With DFT (PBEsol), we obtain for TiRhGe (P63/mmc) a resistivity times mean free path, ρλ (in the basal plane) of 16.24 10⁻¹⁶ Ω m², a resistivity times mean free path, ρλ (along c) of 4.277 10⁻¹⁶ Ω m², a Poisson's ratio (Hill average) of 0.353, a longitudinal speed of sound in a polycrystal of 5.649 km/s, a transverse speed of sound in a polycrystal of 2.694 km/s and an elastic Debye temperature of 371.2 K. With MACE-MPA-0 (machine-learned potential), we obtain for Al3TaO7 (C222_1) a volume of 10.4 Å³/atom. Calculations on Al3P2As (C222) (under an applied pressure of 3 GPa) with DFT (r2SCAN) yield a lowest optical phonon at the zone centre (negative if imaginary) of 109.4 cm⁻¹, a mean lattice thermal conductivity at 300 K of 49.04 W/(m K) and a mean lattice thermal conductivity at 300 K with a single isotope of each element of 49.04 W/(m K). Calculations on AgAuIn2Te4 (Fmm2) with mBEEF yield a hole mass (harmonic mean over directions) of 0.628 m_e. Calculations on CaYPt2 (Fm-3m) with DFT (PBEsol) yield a density of states within about 0.2 eV of the Fermi level of 0.418 states/eV per atom, a mean Fermi velocity of 8.296 10⁵ m/s, a Drude plasma energy (mean over directions) of 6.489 eV and a resistivity times mean free path, ρλ (mean over directions) of 10.43 10⁻¹⁶ Ω m². With hybrid DFT (HSE06), we obtain for MoGaB4 (P6/mmm) a density of states within about 0.2 eV of the Fermi level of 0.308 states/eV per atom. With DFT (r2SCAN), we obtain for Ga3AlSb3As (Cm) a formation energy of -0.27 eV/atom. With MS-PBEl, we obtain for Ga3PAsSb (Imm2) a mean electron effective mass of 0.04 m_e.